Calculated properties

Formula	System	Theory	Remark	Result
bare amorphous HfO2 surface	reaction Hf(NMe2)4 → Hf(NMe2)3* + NMe2* (Hf(NMe2)4 = tetrakis(dimethylamido)hafnium), 1.19 nm² cell	r²SCAN+rVV10	one patch of a glass that a learned potential made; other bonds change too	Hf–O separation at the saddle point for the bond that forms 1.96 angstrom; N–Hf separation at the saddle point for the bond that forms 2.13 angstrom; dTS(Hf–N) of the bond cleaved in the reaction 3.09 angstrom; lower bound on the imaginary frequency along the reaction coordinate at the transition state 75 cm-1; zero-point correction to the TS energy referenced to the separated reactants 0.13 eV
adsorbed layer of C atoms on N/Ti-terminated TiN(100)	1.07 nm² cell	RPBE//rev-vdW-DF2	not checked against measurements; the surface itself rearranges; at best metastable in rev-vdW-DF2	average formation energy per adsorbed species at 7.5 per square nanometre, relative to CH4 and H2 in the gas phase 3.67 eV